DFT results

Va_W (q = 0) in ordered TaW0.5Mo0.5 (Fm-3m) (32-atom host supercell) was studied in r2SCAN meta-GGA, where its mean outward relaxation of the nearest neighbours around the defect equals -0.056 Å and its maximum displacement of a host atom from its unrelaxed position equals 0.056 Å.
Lu_Ag in silver carbonate (Ag2CO3) (P21/m) (with 8.33% lutetium) was studied in r2SCAN meta-GGA, where its unit-cell parameter a equals 3.197 Å, its b lattice parameter equals 9.759 Å, its length of lattice vector c equals 5.131 Å, its average distance from the dopant site to its 3 nearest neighbors equals 2.132 Å and its per-atom volume change ΔV/V0 equals 5.613 %.
Within r2SCAN meta-GGA, Si_Al in Ag2AlCa5 (Fmmm) (substituted fraction x = 1/4) is found to have a substitution energy E_sub of -0.50 eV.
Within HISS, a neutral N vacancy (site 4 of 6) in Zr2Ti3NbN6 (Pmm2) (48-atom cell) is found to have an electronic DOS in a window of about ±0.4 eV centered on the Fermi energy of 0.300 states/eV per atom.
InMgSc3 (Cmcm) was studied in r2SCAN meta-GGA, where its calculated bandgap energy equals 0.00 eV.
Within HSE06 hybrid DFT, In_Sc in LaO4Sc2 (I41/amd) (substituted fraction x = 1/8) is found to have an electronic DOS in a window of about ±0.4 eV centered on the Fermi energy of 0.025 states/eV per atom.
Within GGA-PBEsol, AgBi2FO3 (P21/m) is found to have a hole conductivity effective mass (directional harmonic mean) of 0.981 m₀, an isotropic shear modulus μ (Hill approximation) of 22.42 GPa, a Hill-averaged Young's modulus of 59.18 GPa, a Poisson's ratio (Voigt–Reuss–Hill average) of 0.320 and a polycrystalline longitudinal elastic wave velocity vl of 3.117 km s⁻¹.
Ga substituting for Mg in MgMoN2 (P63/mmc) (1 in 8) was studied in GGA-PBEsol, where its substitution energy E_sub equals 3.15 eV.
Within GGA-PBEsol, the (0 1 0) surface plane of ErPt (Pnma) (film 4.4 angstroms in thickness) is found to have a mean distance to the closest neighbouring atom of 2.762 Å, a film thickness (nucleus to nucleus) of 2.146 Å and a min. internuclear distance of 2.762 Å.
Within r2SCAN meta-GGA, the (11-20) surface of UHg2 (P6/mmm) (10.1 Å film) is found to have a total magnetic moment per atom of 1.15 Bohr magnetons per atom.
Nb substituting for Ti (3-fold site) in Ti2WC2 (R3m) (1 in 14) was studied in BEEF-vdW, where its electronic DOS in a window of about ±0.4 eV centered on the Fermi energy equals 0.321 states/eV per atom.
Cs2Li2O4Si (P-1) was studied in GGA-PBEsol, where its electron band mass equals 0.46 m₀.
Within HSE12s, As_Sb (q = 0) (site 3 of 5) in As2In7Sb5 (P1) (42-atom host supercell) (remark: doubtful: the step to a band edge, which was taken from another method's bands, may not hold here) is found to have a calculated HOMO-LUMO energy gap ΔEHL of 0.114 eV.
The (0001) surface of Mg3Bi2 (R-3c) (17.2 Å film) was studied in WC, where its calculated minimum direct band gap equals 0.378 eV.
Al substituting for In (12-fold site) in Ca3In4Ge2 (P31m) (1 in 12) was studied in HSE06 hybrid DFT, where its electronic DOS in a window of about ±0.4 eV centered on the Fermi energy equals 0.311 states/eV per atom.
The (1 0 1) surface plane of α″-Fe8N (film 8.3 angstroms in thickness) was studied in HSE06 hybrid DFT, where its total magnetic moment per atom equals 2.56 Bohr magnetons per atom.
AlCo5 (P-62m) was studied in GGA-PBEsol, where its electronic DOS in a window of about ±0.4 eV centered on the Fermi energy equals 1.175 states/eV per atom, its spin polarisation of the electronic states near the Fermi level equals -54.32 % and its maximum local spin moment equals 1.414 μB.
Within GGA-PBEsol, the (110) surface of SrSn2Te3 (Pmc21) (8.0 Å film) is found to have a γ_surf of 0.35 J/m^2.
Within PBEsol+SOC, Ni_Ru (site 1 of 3) in Ru3Si2Ta2 (R3m) (substituted fraction x = 1/12) (remark: doubtful: the moment doesn't fit the electron count, so bands are partly filled on this k-mesh) is found to have a M_tot per cell of 1.04 μB, a maximum local spin moment of 0.232 μB and a maximum on-site orbital magnetic moment (absolute value) of 0.027 μB.
Within DFT-LDA, the (100) surface of Sc4Ge2O (I4/mmm) (8.3 Å film) is found to have an electronic DOS in a window of about ±0.2 eV centered on the Fermi energy of 1.059 states/eV per atom.
The (0 1 0) surface plane of alpha-copper pyrovanadate (film 10.2 angstroms in thickness) was studied in HISS (remark: not the ground state; doubtful: it includes the strain energy of another functional's geometry), where its γ_surf equals 0.45 J/m^2.
Hf5In3 (Cmmm) was studied in HSE06 hybrid DFT, where its electronic DOS in a window of about ±0.4 eV centered on the Fermi energy equals 0.594 states/eV per atom.
Within GGA-PBEsol, Br2Cs (C2/m) is found to have a volume per atom of 44.6 Å3/atom.
Within r2SCAN meta-GGA, the (0001) surface plane of Mo6Nb (R-3m) (film 6.4 angstroms in thickness) is found to have a mean distance to the closest neighbouring atom of 2.635 Å, a film thickness (nucleus to nucleus) of 5.114 Å and a min. internuclear distance of 2.557 Å.